Calculated properties

At the optB88-vdW level, Ca2AgZn4Ge3 (space group P-4m2, no. 115) shows a N(E) within ~0.4 eV of EF of 0.263 states/eV per atom.
According to r²SCAN, a neutral W vacancy (next to 5 Ge and 5 Si) in WGeSi (space group I4mm) (36-atom cell) has a N(E) within ~0.4 eV of EF of 0.207 states/eV per atom.
At the GGA-PBEsol level, the point defect Ru_V in tetragonal rutile VO2 (doped with 25% ruthenium) shows a N(E) within ~0.4 eV of EF of 0.541 states/eV per atom, a spin polarisation near the Fermi level of 21.90 %, a M_tot per cell of 0.649 μ_B and a maximum site-projected spin moment of 0.370 μ_B.
According to GGA-PBEsol, the point defect V_In^× (10-fold site) in NiIn5 (space group I4/mcm, no. 140) (cell size N_atoms = 24) (remark: doubtful) has a N(E) within ~0.4 eV of EF of 0.447 states/eV per atom.
At the LDA level, a neutral Ga vacancy (4-fold site) in La2Ag4ZnGa3 (space group P-4m2) (30-atom cell) shows a N(E) within ~0.4 eV of EF of 0.651 states/eV per atom.
According to GGA-PBEsol, the point defect Ni_Mn in CaMn4Al8 (space group I4/mmm, no. 139) (doped with 12.5% nickel) has a N(E) within ~0.4 eV of EF of 0.728 states/eV per atom, a spin polarisation near the Fermi level of -7.14 %, a M_tot per cell of 12.69 μ_B and a maximum site-projected spin moment of 2.054 μ_B.
According to HSEsol, the point defect V_Co^× in Sc5Co2As (space group Fmmm, no. 69) (cell size N_atoms = 32) has a N(E) within ~0.4 eV of EF of 0.635 states/eV per atom.
At the GGA-PBEsol level, the point defect V_Cl^× (5-fold site) in CsAgCl3 (space group I4/mmm, no. 139) (cell size N_atoms = 40) shows a N(E) within ~0.4 eV of EF of 0.226 states/eV per atom.
At the r²SCAN level, Si substituting for C in Sc8C2N3 (space group C2/m) (1 in 4) (remark: doubtful: the average over energy may be far from the value at the Fermi level itself, and can even change the other way) shows a N(E) within ~0.4 eV of EF of 0.481 states/eV per atom.
According to GGA-PBEsol, the point defect Sn_Pt in Cu3Au-type MnPt3 (1 in every 24 substituted) has a N(E) within ~0.4 eV of EF of 0.674 states/eV per atom, a spin polarisation near the Fermi level of 38.95 %, a M_tot per cell of 33.91 μ_B and a maximum site-projected spin moment of 3.802 μ_B.
At the vdW-DF-cx level, CdSe (space group Fm-3m, no. 225) shows a N(E) within ~0.4 eV of EF of 0.326 states/eV per atom.
According to GGA-PBEsol, the point defect V_Ni^× (site 1 of 2) in HfTaNi6 (space group P-6m2, no. 187) (cell size N_atoms = 24) has a N(E) within ~0.4 eV of EF of 0.473 states/eV per atom.
At the r²SCAN+rVV10 level, the point defect Al_Fe (site 2 of 3) in Fe5Pt4Ni7 (space group Pmmm, no. 47) (doped with 20% aluminum) shows a N(E) within ~0.4 eV of EF of 0.574 states/eV per atom, a spin polarisation near the Fermi level of -57.98 %, a M_tot per cell of 19.3 μ_B and a maximum site-projected spin moment of 3.376 μ_B.
At the r²SCAN-L level, Mn2Pd3Au6 (space group C2/m, no. 12) shows a N(E) within ~0.4 eV of EF of 0.368 states/eV per atom, a spin polarisation near the Fermi level of -22.56 % and a maximum site-projected spin moment of 4.083 μ_B.
At the HSE level, the point defect Hf_Nb in ordered CrTa0.5Nb0.5C2 (space group R-3m, no. 166) (1 in every 4 substituted) shows a N(E) within ~0.4 eV of EF of 0.182 states/eV per atom, a spin polarisation near the Fermi level of 35.29 % and a maximum site-projected spin moment of 2.528 μ_B.
At the HSE level, the point defect V_Cu^× (next to 3 Al and 9 Cu) in PtCu3Al (space group R3m, no. 160) (cell size N_atoms = 35) shows a N(E) within ~0.4 eV of EF of 0.323 states/eV per atom.
At the AM05 level, the point defect Fe_W in WTi2VC4 (space group R-3m, no. 166) (1 in every 4 substituted) shows a N(E) within ~0.4 eV of EF of 0.398 states/eV per atom.
At the r²SCAN level, the point defect Sn_Ga in Sc2ZnGa (space group P4/mmm, no. 123) (1 in every 8 substituted) shows a N(E) within ~0.4 eV of EF of 0.570 states/eV per atom.
At the rVV10 level, the point defect Li_i^× in TaSn2SSe5 (space group Cm, no. 8) (cell size N_atoms = 27) shows a N(E) within ~0.4 eV of EF of 0.308 states/eV per atom.
At the GGA-PBEsol level, the point defect Ag_Ga^× in SrAg2GaSn (space group Imm2, no. 44) (cell size N_atoms = 25) shows a N(E) within ~0.4 eV of EF of 0.431 states/eV per atom.
At the r²SCAN level, the point defect Sn_Bi (5-fold site) in Ba2SrPd4Bi3 (space group C222, no. 21) (1 in every 9 substituted) shows a N(E) within ~0.4 eV of EF of 0.455 states/eV per atom.
At the GGA-PBEsol level, the point defect V_Co^× (site 2 of 3) in Co7Pd (space group P-6m2, no. 187) (cell size N_atoms = 24) shows a N(E) within ~0.4 eV of EF of 0.977 states/eV per atom, a spin polarisation near the Fermi level of -58.30 %, a M_tot per cell of 33.99 μ_B and a maximum site-projected spin moment of 1.787 μ_B.
At the GGA-PBEsol level, a nanosheet of Ta2BSe2 shows a N(E) within ~0.4 eV of EF of 0.360 states/eV per atom.
At the r²SCAN level, the point defect Ge_Ga (site 1 of 3) in Sr2Pt3AuGa4 (space group C222, no. 21) (1 in every 12 substituted) shows a N(E) within ~0.4 eV of EF of 0.444 states/eV per atom.